Simulation summary

rock-salt magnesium monoxide, gallium replacing magnesium complexed with sodium replacing magnesium (Ga<sub>Mg</sub>–Na<sub>Mg</sub>), charge -1, spin 1/2, about C2v symmetry, nucleus: Na with 6 O at 2.21 to 2.23 Å, part of the defect, 2.89 Å from the atom with the most spin; HSE (remark: this charge is never the stable one; the isotropic part lacks core polarization); a<sub>iso</sub>(²³Na): 2.62 MHz; ²³Na axial hyperfine parameter b (with A∥ = a + 2b): 0.41 MHz
α-aluminum(III) oxide (space group R-3c), sodium replacing aluminum (Na<sub>Al</sub>), charge +1, spin 3/2, about C3 symmetry, nucleus: Na with 6 O at 2.12 to 2.23 Å, part of the defect, 2.12 Å from the atom with the most spin; PBEsol on HSE06 geometries (remark: the ground state is unsure; the isotropic part lacks core polarization); a<sub>iso</sub>(²³Na): 0.69 MHz; ²³Na axial hyperfine parameter b (with A∥ = a + 2b): -0.18 MHz
wurtzite aluminium nitride (space group P6<sub>3</sub>mc), sodium replacing aluminum (Na<sub>Al</sub>), charge 0, spin 1, about Cs symmetry, nucleus: Na with 4 N at 2.15 to 2.21 Å, part of the defect, 2.21 Å from the atom with the most spin; HSE (remark: the isotropic part lacks core polarization); a<sub>iso</sub>(²³Na): -6.70 MHz; ²³Na axial hyperfine parameter b (with A∥ = a + 2b): -6.37 MHz